First-principles data

With r²SCAN, we obtain for Ta at the coincidence interface of Mo(110) with Ti-terminated TiN(111) (most stable site, one solute atom per 0.98 nm², matched at 14:13 surface cells, rotated by 0.8°, TiN strained by 0.2% and -2.7%) (remark: an idealized interface, with no sites tried inside the TiN) a r$_{min}$(Ta–Mo) measured from the solute of 2.69 Å, a Bader charge of the tantalum solute of 0.63 e, an atomic magnetic moment of the Ta solute, Hirshfeld partitioning of 0.00 μ_B and a Voronoi atomic volume of segregated Ta of 15.9 Å³.